DFT results

## tetragonal ZrNb [No. 129]
r2SCAN results
resistivity times mean free path along worst axis: 10.5 ×10⁻¹⁶ Ω m²

## tetragonal ScZrCo2 [No. 123]
r2SCAN results
resistivity times mean free path along worst axis: 12.6 ×10⁻¹⁶ Ω m²
spin polarisation of current: 61 %

## orthorhombic CaAg2Zn [No. 62]
r2SCAN results
resistivity times mean free path along worst axis: 20.7 ×10⁻¹⁶ Ω m²

## triclinic AuInSn [No. 2]
r2SCAN results
resistivity times mean free path along worst axis: 22.2 ×10⁻¹⁶ Ω m²